Simulation summary

With HSE06, we obtain for the neutral zirconium vacancy (6-fold site) in Zr5TaGe4 [P4/m] (30-atom supercell, referenced to the pure elements) (remark: doubtful: it includes the strain energy of another functional's geometry) a formation energy of 4.14 eV. With r²SCAN+SOC, we obtain for a neutral Ba interstitial in Ba2MgZn3Ga4 [P-4m2] (30-atom cell, from the pure elements) (remark: doubtful: it includes the strain energy of another functional's geometry) a formation energy of 3.17 eV. With MACE-MPA-0 (machine-learned potential), we obtain for the neutral carbon vacancy (site 4 of 4) in Zr6NbC7 [R-3m] (42-atom supercell, referenced to the pure elements) a formation energy of 0.83 eV. Calculations on a neutral Ga-on-P antisite (site 3 of 6) in In2Ga2P3As [Pm] (32-atom cell, from the pure elements) with LDA (remark: doubtful: it includes the strain energy of another functional's geometry) yield a formation energy of 1.81 eV. Calculations on a neutral Al-on-N antisite (site 1 of 3) in GaAlBN3 [Cc] (36-atom cell, from the pure elements) with HSE06 yield a formation energy of 9.22 eV. Calculations on a neutral native cobalt interstitial in Sc3CoAl5 [Amm2] (36-atom supercell, referenced to the pure elements) with HSE06 (remark: doubtful: it includes the strain energy of another functional's geometry) yield a formation energy of 1.04 eV. With r²SCAN, we obtain for a neutral Ni-on-Ti antisite in MgTiNi [P4/nmm] (24-atom cell, from the pure elements) a formation energy of 0.66 eV. With LDA, we obtain for neutral antisite bismuth on the tellurium sublattice in Y4GeBi2Te [P2/m] (32-atom supercell, referenced to the pure elements) (remark: doubtful: it includes the strain energy of another functional's geometry) a formation energy of 1.23 eV. With SevenNet-0 (machine-learned potential), we obtain for neutral antisite zinc on the magnesium sublattice (site 2 of 3) in Mg3HgZn4Te8 [P3m1] (48-atom supercell, referenced to the pure elements) a formation energy of 0.82 eV. With rVV10, we obtain for a neutral In interstitial in La5InTe4 [I4/m] (30-atom cell, from the pure elements) (remark: doubtful: it includes the strain energy of another functional's geometry) a formation energy of 2.84 eV. Calculations on a neutral Mg vacancy in MgNbGa2 [P4/mmm] (32-atom cell, from the pure elements) with GGA-PBEsol yield a formation energy of 0.54 eV. With HSE06, we obtain for the neutral gold vacancy (next to 2 Au, 4 In and 2 Sb) in InAu2Sb [Pm] (32-atom supercell, referenced to the pure elements) (remark: doubtful: it includes the strain energy of another functional's geometry) a formation energy of 0.46 eV.